Relaxed structures from a DFT study of these cases:
- an O vacancy with 2 N in place of 2 O beside it near the interface of amorphous ZrO2 on amorphous Al2O3
- an O vacancy near the interface of amorphous ZrO2 on amorphous Al2O3

They can include metastable forms and reference structures, such as a clean host or a free molecule. Learned potentials proposed many of the starting structures, and made any amorphous part.

A periodic cell (Al52N2O155Zr40, charge +2), relaxed in r2SCAN:
249
Lattice="11 0 0 0 11 0 0 0 23.5601" pbc="T T T"
O 0.665 4.508 0.127
Zr 10.972 6.555 0.141
Al 3.235 7.132 0.101
Zr 4.596 2.253 0.44
Zr 1.078 9.461 0.371
O 9.583 3.083 0.504
O 7.011 7.255 0.499
O 2.282 0.145 0.583
O 3.68 5.412 0.572
Zr 8.111 1.773 0.834
O 10.04 8.279 1.033
Zr 7.988 8.903 1.088
Zr 4.44 9.988 1.059
O 1.603 7.54 1.297
O 4.324 7.776 1.437
O 8.551 10.916 1.441
O 7.396 5 1.587
O 0.809 1.933 1.657
O 6.268 9.81 1.787
Zr 5.316 5.8 1.879
O 4.339 1.064 2.006
O 4.971 3.669 2.019
Zr 10.96 3.797 2.135
O 10.181 5.856 2.101
O 0.725 9.793 2.388
O 6.959 1.629 2.623
O 3.296 9.871 2.734
Zr 2.033 0.593 2.766
O 1.592 4.305 3.039
Zr 10.599 8.051 3.024
O 8.472 8.922 3.143
Zr 2.928 7.933 3.265
Zr 8.259 5.324 3.391
O 3.903 6.15 3.388
O 6.614 6.691 3.403
O 9.454 3.574 3.549
Zr 7.378 10.774 3.455
Zr 5.165 2.388 3.596
O 1.194 7.028 3.961
O 3.254 1.615 4.099
O 9.055 0.684 4.194
O 6.908 3.905 4.227
O 9.376 6.934 4.385
O 0.942 0.733 4.469
O 6.034 9.537 4.472
Zr 2.626 4.966 4.564
O 4.37 3.908 4.718
Zr 7.444 7.926 4.892
O 10.873 8.958 4.939
Zr 8.329 2.461 4.991
O 6.489 1.397 5.164
O 3.383 8.405 5.173
Zr 10.375 10.807 5.546
O 1.763 3.397 5.643
O 7.538 5.939 5.702
O 8.429 9.664 5.722
Zr 2.323 1.427 5.949
Zr 10.979 7.107 5.941
Zr 5.79 4.783 5.981
Zr 4.749 9.488 6.132
O 1.659 5.903 6.184
O 4.144 0.46 6.282
O 9.964 1.874 6.294
O 10.229 5.139 6.273
O 4.204 5.975 6.492
O 7.694 3.388 6.729
O 6.476 8.298 6.688
O 1.27 10.885 6.765
O 4.879 3.301 7.21
Zr 0.766 4.149 7.246
Zr 5.773 1.465 7.475
Zr 8.489 5.159 7.489
O 9.403 7.281 7.546
O 1.017 8.066 7.469
Zr 7.789 9.638 7.625
Zr 2.885 6.953 7.682
O 9.918 10.376 7.659
O 7.772 0.742 7.824
O 1.576 2.341 7.929
O 3.624 8.857 7.945
O 5.794 10.38 7.901
O 6.463 5.325 7.974
Zr 9.559 1.576 8.28
O 10.016 3.707 8.417
Zr 0.829 9.904 8.438
O 1.475 5.543 8.593
O 4 1.094 8.86
Zr 5.116 4.298 9.034
O 6.17 2.503 9.292
O 4.067 6.134 9.406
O 0.009 0.739 9.542
O 8.667 5.611 9.532
Zr 9.749 7.388 9.536
Zr 4.285 10.154 9.505
O 8.357 8.898 9.628
Zr 2.259 1.839 9.795
O 3.244 3.716 9.804
O 2.215 10.508 9.86
O 5.673 8.61 9.961
O 0.088 8.788 10.053
O 8.954 2.178 10.17
O 2.308 7.49 10.332
Zr 2.16 5.39 10.512
O 0.854 3.728 10.62
Zr 9.682 4.048 10.579
O 5.808 0.035 10.74
O 5.688 4.308 11.092
O 10.671 6.147 11.053
Zr 4.458 7.402 11.066
Zr 7.141 9.572 11.124
Zr 5.64 2.002 11.212
Zr 10.175 0.861 11.488
O 3.722 1.69 11.476
O 3.712 9.211 11.52
Zr 1.575 9.03 11.6
O 1.301 1.452 11.754
O 8.208 0.215 11.908
O 8.371 4.508 12.113
Al 6.755 5.16 12.104
O 3.337 5.985 12.2
O 10.213 2.768 12.299
N 6.384 7.16 12.267
O 10.911 10.093 12.306
Al 0.923 3.186 12.355
Al 10.858 6.309 12.824
Al 2.753 1.252 12.924
N 7.147 8.547 12.918
O 6.439 2.059 13.031
O 1.17 7.496 13.013
O 0.798 4.839 13.126
O 2.074 10.488 13.363
Al 8.041 1.245 13.496
O 2.225 2.907 13.555
O 9.249 6.287 13.707
Al 7.535 6.905 13.736
O 9.791 0.742 13.825
Al 2.75 6.611 13.793
O 4.193 0.648 13.876
O 6.853 5.085 13.947
Al 8.6 4.474 14.117
Al 0.298 10.676 14.055
O 3.443 8.21 14.22
Al 3.501 10.017 14.403
O 8.564 2.758 14.451
O 7.02 0.233 14.572
Al 5.586 1.383 14.661
O 4.459 5.973 14.671
Al 1.545 4.08 14.829
Al 6.851 9.478 14.779
Al 10.191 2.111 15.043
O 0.82 1.201 15.06
Al 5.569 4.785 15.241
O 1.999 5.808 15.247
O 6.742 7.412 15.245
O 10.762 3.885 15.349
Al 4.777 7.616 15.308
O 5.372 3.042 15.38
O 5.153 9.47 15.376
O 10.804 9.654 15.404
O 8.248 9.215 15.85
O 2.928 10.693 15.94
O 8.448 5.186 15.971
Al 2.151 1.294 16.219
O 2.335 3.153 16.17
Al 8.224 7.48 16.373
O 9.622 1.255 16.493
O 9.961 7.117 16.479
Al 9.332 10.465 16.538
O 5.22 0.903 16.624
Al 10.222 5.194 16.602
Al 0.07 8.492 16.707
O 5.907 4.951 17.046
Al 2.247 6.237 17.006
O 4.273 7.452 16.979
Al 5.503 2.551 17.139
Al 4.35 10.369 17.052
O 1.621 7.916 17.343
O 7.238 2.842 17.506
Al 7.675 4.628 17.513
O 0.706 5.477 17.509
O 8.01 0.003 17.829
Al 8.511 1.677 17.765
O 7.327 7.257 17.841
O 10.334 9.73 17.822
O 2.529 1.5 17.919
Al 2.563 3.349 17.952
O 9.573 4.35 18.101
O 3.197 5.158 18.062
Al 5.578 7.753 18.113
O 5.603 9.531 18.139
O 3.065 10.081 18.387
O 4.45 3.14 18.474
Al 4.917 4.998 18.614
Al 2.179 8.674 18.853
Al 6.995 10.215 18.989
O 1.165 3.522 19.106
Al 0.162 5.024 19.205
O 9.098 2.071 19.346
O 7.605 5.102 19.255
O 5.288 6.611 19.4
Al 10.691 10.381 19.436
Al 2.673 0.494 19.454
Al 7.984 6.924 19.553
O 0.85 0.64 19.734
O 9.716 6.861 19.686
Al 8.806 3.845 19.8
O 7.632 8.818 19.813
O 0.704 8.993 19.812
O 1.126 6.239 20.135
O 3.047 7.928 20.168
O 6.665 0.45 20.279
O 2.742 2.015 20.441
Al 0.979 2.313 20.386
O 5.304 4.425 20.416
Al 3.948 3.231 20.622
Al 0.017 7.561 20.581
O 9.422 10.783 20.571
Al 8.239 1.293 20.744
O 10.264 4.243 20.727
O 3.707 10.639 20.786
Al 2.669 6.317 21.015
O 7.843 3.066 21.109
Al 5.644 6.06 21.202
O 7.225 6.901 21.252
O 2.95 4.533 21.366
Al 3.913 8.883 21.416
Al 5.239 0.284 21.466
Al 7.183 8.64 21.506
O 5.038 2.228 21.615
O 5.614 9.362 21.731
Al 6.359 3.441 21.88
O 4.272 6.953 21.967
O 0.408 2.399 22.086
O 0.032 8.082 22.288
Al 9.48 10.603 22.327
O 8.411 0.984 22.504
Al 10.295 3.843 22.54
O 6.275 5.042 22.625
O 8.358 9.277 22.634
O 1.896 6.357 22.66
O 9.344 5.493 22.931
Al 2.435 4.546 23.129
O 3.052 8.922 23.06
O 0.013 10.956 23.078
O 5.058 0.354 23.241
O 2.713 2.771 23.44
Al 1.223 1.524 23.487
O 6.553 2.685 23.535
Al 7.67 5.714 23.498

A periodic cell (Al52N2O155Zr40, charge +3, net moment 1 μB), relaxed in r2SCAN:
249
Lattice="11 0 0 0 11 0 0 0 23.5601" pbc="T T T"
O 0.672 4.507 0.126
Zr 10.977 6.544 0.13
Al 3.224 7.13 0.089
Zr 4.571 2.262 0.43
Zr 1.061 9.449 0.374
O 9.577 3.083 0.523
O 3.678 5.405 0.542
O 7.035 7.245 0.531
O 2.26 0.128 0.6
Zr 8.096 1.779 0.853
O 10.052 8.277 1.035
Zr 4.416 9.991 1.047
Zr 7.996 8.908 1.082
O 1.629 7.522 1.254
O 4.317 7.777 1.418
O 8.551 10.923 1.446
O 7.378 4.959 1.603
O 0.817 1.928 1.677
O 6.258 9.831 1.751
Zr 5.28 5.793 1.883
O 4.313 1.081 1.996
O 4.942 3.669 2.021
Zr 10.956 3.799 2.15
O 10.208 5.859 2.089
O 0.752 9.728 2.419
O 6.934 1.612 2.638
O 3.303 9.868 2.722
Zr 2.012 0.555 2.787
Zr 10.563 7.979 3.032
O 1.576 4.271 3.087
O 8.438 8.888 3.141
Zr 2.875 7.927 3.222
Zr 8.18 5.249 3.429
O 3.851 6.143 3.371
O 6.566 6.646 3.411
Zr 7.327 10.742 3.463
Zr 5.144 2.397 3.6
O 9.428 3.541 3.559
O 1.17 6.967 3.94
O 9.008 0.621 4.223
O 3.295 1.486 4.186
O 6.856 3.83 4.258
O 9.319 6.863 4.378
O 0.898 0.71 4.475
O 5.994 9.487 4.48
Zr 2.573 5.015 4.603
O 4.311 3.909 4.724
Zr 7.409 7.864 4.894
Zr 8.32 2.409 5.007
O 10.843 8.884 4.963
O 3.325 8.4 5.119
O 6.447 1.319 5.166
Zr 10.333 10.739 5.569
O 1.738 3.393 5.658
O 7.455 5.848 5.708
O 8.39 9.587 5.734
Zr 2.228 1.407 5.962
Zr 10.853 7.059 5.973
Zr 5.686 4.748 6.057
Zr 4.722 9.346 6.14
O 9.978 1.81 6.295
O 10.174 5.08 6.263
O 1.585 5.938 6.258
O 4.064 0.418 6.382
O 4.125 5.957 6.541
O 6.405 8.182 6.665
O 7.682 3.263 6.764
O 1.254 10.79 6.76
O 4.868 3.207 7.229
Zr 0.703 4.093 7.257
Zr 5.837 1.379 7.384
O 9.223 7.263 7.385
Zr 8.43 5.119 7.495
Zr 7.785 9.505 7.639
O 9.905 10.308 7.665
O 7.783 0.622 7.794
Zr 2.805 6.862 7.829
O 0.697 7.922 7.775
O 5.784 10.283 7.841
O 1.545 2.273 7.936
O 3.514 8.789 7.935
O 6.423 5.175 8.068
Zr 9.518 1.531 8.284
O 9.983 3.641 8.382
Zr 0.803 9.937 8.5
O 3.997 0.993 8.638
O 1.395 5.435 8.648
Zr 5.109 4.058 9.143
O 6.141 2.233 9.269
Zr 10.072 7.347 9.328
O 4.01 5.927 9.413
O 8.849 5.655 9.454
Zr 4.328 10.044 9.515
O 10.96 0.702 9.574
O 8.458 8.717 9.588
O 5.608 8.354 9.741
Zr 2.259 1.796 9.804
O 3.212 3.598 9.931
O 2.261 10.499 9.861
O 8.906 2.212 10.136
O 2.295 7.417 10.235
O 0.094 8.86 10.179
O 0.81 3.661 10.583
Zr 9.693 4.047 10.56
Zr 2.074 5.339 10.588
O 6.019 10.686 10.613
O 10.818 6.135 10.997
Zr 4.463 7.211 10.998
Zr 7.066 8.996 11.027
O 5.83 3.97 11.073
O 4.011 1.361 11.345
Zr 6.077 1.659 11.252
O 3.78 9.082 11.436
Zr 10.061 0.865 11.55
Zr 1.611 9.048 11.621
O 1.444 1.465 11.713
N 6.483 6.93 11.895
O 8.058 0.652 11.96
O 8.409 4.502 12.094
Al 6.723 5.046 12.074
O 3.335 5.955 12.218
O 10.263 2.73 12.295
Al 0.968 3.142 12.331
O 10.958 10.172 12.349
Al 2.924 1.268 12.819
Al 10.895 6.33 12.784
O 1.225 7.513 12.996
O 0.832 4.832 13.058
N 7.432 9.049 13.123
O 6.384 2.167 13.178
O 2.164 10.505 13.341
Al 7.545 7.17 13.438
O 2.341 2.937 13.475
Al 8.053 1.424 13.624
O 9.242 6.391 13.597
Al 2.844 6.661 13.814
O 9.797 0.788 13.877
O 6.816 5.068 13.9
O 4.215 0.717 13.983
Al 8.556 4.617 14.07
Al 0.352 10.754 14.062
O 3.545 8.273 14.206
Al 3.556 10.057 14.424
O 8.664 2.912 14.481
Al 5.606 1.514 14.736
O 4.487 6.043 14.671
O 7.114 0.478 14.821
Al 1.633 4.11 14.773
Al 6.996 9.717 14.844
O 0.899 1.267 15.026
Al 10.261 2.196 15.058
O 6.799 7.443 15.078
Al 5.602 4.85 15.227
O 2.03 5.853 15.215
Al 4.913 7.689 15.269
O 10.886 3.933 15.367
O 5.257 9.576 15.385
O 10.871 9.733 15.415
O 5.342 3.13 15.469
O 8.485 5.298 15.945
O 8.304 9.249 15.936
O 2.987 10.696 16.012
O 2.43 3.207 16.13
Al 2.232 1.362 16.179
Al 8.275 7.439 16.234
O 10.042 7.151 16.401
O 9.716 1.329 16.516
Al 10.286 5.242 16.562
Al 9.398 10.528 16.553
O 5.228 0.994 16.717
Al 0.104 8.538 16.686
O 4.385 7.562 16.94
Al 2.272 6.288 16.966
Al 4.508 10.396 17.017
O 5.943 5.011 17.061
Al 5.537 2.643 17.2
O 1.678 7.981 17.326
O 7.285 2.919 17.525
Al 7.721 4.717 17.506
O 0.751 5.538 17.501
O 8.09 0.082 17.837
Al 8.574 1.761 17.758
O 7.41 7.256 17.767
O 10.396 9.764 17.83
O 2.517 1.567 17.895
Al 2.575 3.433 17.915
O 3.243 5.238 18.022
O 9.612 4.412 18.075
Al 5.686 7.795 18.079
O 5.681 9.579 18.154
O 3.135 10.139 18.412
O 4.434 3.203 18.528
Al 4.948 5.084 18.61
Al 2.194 8.685 18.863
Al 7.086 10.264 18.973
O 1.206 3.594 19.092
Al 0.177 5.098 19.186
O 7.656 5.149 19.263
Al 2.624 0.612 19.414
O 9.143 2.129 19.357
O 5.357 6.682 19.385
Al 10.705 10.425 19.441
Al 8.042 6.958 19.517
O 0.832 0.717 19.709
O 9.778 6.87 19.67
Al 8.842 3.891 19.802
O 7.71 8.842 19.77
O 0.749 9.052 19.837
O 1.171 6.297 20.103
O 3.097 7.944 20.14
O 6.718 0.485 20.26
Al 0.948 2.402 20.389
O 5.34 4.484 20.403
O 2.727 2.056 20.465
Al 3.985 3.259 20.544
Al 0.056 7.599 20.583
O 9.442 10.822 20.583
Al 8.278 1.343 20.748
O 10.326 4.253 20.722
O 3.701 10.664 20.665
Al 2.701 6.321 20.992
O 7.89 3.115 21.131
Al 5.703 6.094 21.194
O 7.269 6.946 21.231
O 2.98 4.544 21.333
Al 5.28 0.324 21.409
Al 3.958 8.837 21.418
O 5.075 2.241 21.532
Al 7.221 8.679 21.456
O 5.635 9.408 21.63
Al 6.376 3.461 21.87
O 4.306 6.975 21.952
O 0.387 2.398 22.098
O 0.046 8.096 22.293
Al 9.474 10.634 22.34
O 8.402 1.01 22.512
Al 10.286 3.84 22.552
O 6.306 5.063 22.618
O 1.905 6.353 22.624
O 8.358 9.301 22.627
O 9.345 5.482 22.934
O 3.063 8.933 23.026
Al 2.435 4.543 23.093
O 0.004 10.962 23.101
O 4.95 0.352 23.165
O 2.7 2.767 23.416
Al 1.207 1.521 23.5
O 6.525 2.67 23.521
Al 7.682 5.701 23.534

A periodic cell (Al52N2O155Zr40, charge +3, net moment 1 μB), relaxed in r2SCAN:
249
Lattice="11 0 0 0 11 0 0 0 23.5601" pbc="T T T"
O 0.666 4.509 0.129
Zr 10.976 6.553 0.142
Al 3.251 7.132 0.095
Zr 4.588 2.245 0.424
Zr 1.075 9.459 0.363
O 9.581 3.082 0.506
O 7.007 7.249 0.526
O 2.281 0.139 0.592
O 3.687 5.407 0.57
Zr 8.107 1.774 0.835
O 10.028 8.276 1.026
Zr 7.982 8.909 1.072
Zr 4.433 9.988 1.069
O 1.59 7.545 1.317
O 8.547 10.915 1.448
O 4.318 7.769 1.45
O 7.396 4.981 1.577
O 0.809 1.924 1.664
O 6.263 9.81 1.798
Zr 5.313 5.787 1.872
O 4.333 1.054 2.002
O 4.965 3.655 2.021
Zr 10.962 3.787 2.126
O 10.17 5.845 2.103
O 0.708 9.801 2.387
O 6.968 1.612 2.644
Zr 2.029 0.577 2.769
O 3.289 9.852 2.759
O 1.592 4.291 3.046
Zr 10.586 8.059 3.007
O 8.463 8.904 3.139
Zr 2.917 7.91 3.267
Zr 8.261 5.298 3.362
O 3.894 6.13 3.39
O 6.61 6.655 3.414
O 9.455 3.555 3.545
Zr 7.381 10.748 3.467
Zr 5.17 2.364 3.576
O 1.167 7.035 3.963
O 3.271 1.576 4.114
O 9.064 0.669 4.202
O 6.91 3.88 4.229
O 9.354 6.913 4.383
O 0.958 0.715 4.497
O 6.023 9.491 4.477
Zr 2.636 4.931 4.564
O 4.375 3.872 4.717
Zr 7.432 7.888 4.886
O 10.848 8.95 4.937
Zr 8.328 2.444 4.985
O 6.501 1.358 5.182
O 3.37 8.328 5.221
Zr 10.384 10.796 5.541
O 1.772 3.354 5.646
O 7.494 5.916 5.743
O 8.412 9.658 5.718
Zr 10.942 7.077 5.902
Zr 2.359 1.395 5.958
Zr 5.781 4.714 5.989
O 1.607 5.861 6.15
Zr 4.758 9.422 6.136
O 4.179 0.391 6.282
O 9.969 1.878 6.306
O 10.168 5.129 6.28
O 4.16 5.884 6.504
O 7.646 3.364 6.728
O 6.481 8.258 6.698
O 1.329 10.834 6.78
O 4.843 3.2 7.202
Zr 0.705 4.092 7.202
Zr 5.792 1.383 7.443
Zr 8.435 5.133 7.497
O 9.328 7.311 7.531
O 0.963 8.027 7.46
Zr 2.833 6.909 7.624
Zr 7.824 9.577 7.62
O 9.958 10.343 7.65
O 7.799 0.686 7.84
O 1.52 2.3 7.935
O 5.813 10.31 7.95
O 6.399 5.248 8.029
O 3.636 8.78 7.982
Zr 9.583 1.538 8.287
O 9.964 3.691 8.417
Zr 0.862 9.868 8.424
O 1.419 5.488 8.549
O 3.951 0.993 8.847
Zr 5.052 4.161 9.026
O 6.131 2.397 9.285
O 3.958 6.122 9.42
O 8.654 5.629 9.534
Zr 9.742 7.356 9.498
Zr 4.294 10.073 9.51
O 0.027 0.688 9.564
O 8.46 8.941 9.681
Zr 2.234 1.767 9.785
O 3.163 3.687 9.775
O 2.218 10.46 9.898
O 2.028 7.528 10.118
O 5.853 8.524 10.103
O 0.137 8.714 10.111
O 8.982 2.151 10.17
Zr 2.057 5.339 10.461
O 0.811 3.697 10.615
Zr 9.649 4.042 10.588
O 5.756 10.957 10.78
O 10.696 6.099 11.027
Zr 4.607 7.245 11.024
O 5.579 4.09 11.094
Zr 7.246 9.711 11.148
Zr 5.642 1.93 11.246
O 3.686 8.998 11.393
Zr 10.192 0.91 11.515
O 3.714 1.658 11.453
Zr 1.566 9.057 11.651
O 1.299 1.466 11.778
O 8.168 0.389 11.926
O 8.336 4.427 12.113
O 3.225 6.101 12.109
N 6.347 6.678 12.149
Al 6.652 4.811 12.214
O 10.217 2.792 12.312
O 10.909 10.121 12.322
Al 0.925 3.205 12.37
Al 10.852 6.313 12.803
Al 2.766 1.286 12.932
O 1.141 7.526 13.012
O 6.436 2.164 13.068
O 0.802 4.86 13.125
N 7.415 8.983 13.106
O 2.11 10.507 13.346
O 2.256 2.95 13.544
Al 7.563 7.14 13.493
Al 8.06 1.384 13.555
O 9.199 6.34 13.608
O 9.802 0.792 13.834
Al 2.759 6.666 13.785
O 4.226 0.69 13.869
O 6.782 4.931 13.996
Al 0.306 10.721 14.075
Al 8.543 4.564 14.166
O 3.483 8.264 14.177
Al 3.543 10.06 14.413
O 8.623 2.847 14.496
O 4.464 6.019 14.568
O 7.073 0.433 14.711
Al 5.572 1.462 14.713
Al 1.575 4.115 14.84
Al 6.931 9.681 14.85
O 0.856 1.239 15.046
Al 10.227 2.164 15.075
O 6.773 7.399 15.085
O 2.027 5.848 15.241
Al 4.853 7.663 15.239
Al 5.515 4.813 15.259
O 5.208 9.527 15.335
O 5.274 3.078 15.438
O 10.815 3.924 15.383
O 10.815 9.695 15.412
O 8.257 9.227 15.915
O 2.949 10.723 15.94
O 8.462 5.273 15.965
Al 2.173 1.327 16.23
O 2.357 3.183 16.176
Al 8.235 7.424 16.266
O 10.001 7.138 16.417
O 9.662 1.283 16.511
Al 10.253 5.233 16.608
Al 9.348 10.489 16.575
O 5.208 0.935 16.674
Al 0.084 8.517 16.705
O 4.337 7.473 16.905
O 5.898 4.984 17.049
Al 2.258 6.272 17.006
Al 4.349 10.399 17.081
Al 5.493 2.584 17.182
O 1.645 7.951 17.343
O 7.242 2.885 17.486
Al 7.676 4.679 17.507
O 0.724 5.516 17.526
O 8.024 0.045 17.83
Al 8.519 1.722 17.755
O 7.354 7.242 17.772
O 10.36 9.746 17.835
O 2.531 1.53 17.929
Al 2.561 3.385 17.961
O 9.571 4.386 18.087
O 3.212 5.197 18.057
Al 5.617 7.766 18.068
O 5.617 9.546 18.119
O 3.066 10.107 18.396
O 4.441 3.173 18.518
Al 4.925 5.039 18.627
Al 2.18 8.698 18.868
Al 7.002 10.239 18.972
O 1.167 3.552 19.111
Al 0.161 5.054 19.215
O 9.089 2.104 19.344
O 7.603 5.123 19.254
O 5.317 6.655 19.384
Al 10.699 10.403 19.447
Al 2.672 0.519 19.467
Al 7.992 6.943 19.521
O 0.851 0.665 19.74
O 9.726 6.874 19.673
Al 8.802 3.87 19.801
O 7.636 8.824 19.773
O 0.71 9.015 19.833
O 1.127 6.257 20.151
O 3.053 7.937 20.169
O 6.668 0.463 20.272
Al 0.982 2.339 20.391
O 5.309 4.463 20.422
O 2.743 2.035 20.453
Al 3.96 3.248 20.603
Al 0.018 7.577 20.585
O 9.419 10.804 20.569
Al 8.238 1.315 20.741
O 10.265 4.26 20.727
O 3.704 10.653 20.794
Al 2.672 6.328 21.02
O 7.847 3.088 21.121
Al 5.661 6.088 21.201
O 7.244 6.921 21.243
O 2.954 4.543 21.364
Al 3.92 8.895 21.415
Al 5.243 0.292 21.462
Al 7.195 8.661 21.473
O 5.043 2.245 21.612
O 5.624 9.373 21.712
Al 6.361 3.459 21.889
O 4.28 6.965 21.969
O 0.401 2.407 22.089
O 0.042 8.089 22.297
Al 9.479 10.618 22.324
O 8.403 0.994 22.506
Al 10.289 3.846 22.538
O 6.279 5.062 22.628
O 8.359 9.286 22.621
O 1.903 6.362 22.672
O 9.347 5.498 22.934
Al 2.436 4.546 23.124
O 3.059 8.924 23.068
O 0.013 10.962 23.079
O 5.055 0.349 23.239
O 2.706 2.77 23.441
Al 1.218 1.523 23.487
O 6.546 2.692 23.544
Al 7.675 5.723 23.496
